Simulation summary

PBEsol predicts that the band of the Si-N stretch of NH bonded to Hf and Si (one mode per cell) at the reacting site after the step N-H* + Hf(NEtMe)4 → N-Hf(NEtMe)3* + HNEtMe on α-cristobalite SiO2(101) slab bearing 4.9 NH2 per square nanometer of surface (supercell cross-section 1.6 nm²) (remark: not checked against measurements; one of several forms of this termination; the product may have lower forms; rough, from few k-points) has a sum of the two in-plane components of the infrared intensity per cell of 89 km/mol.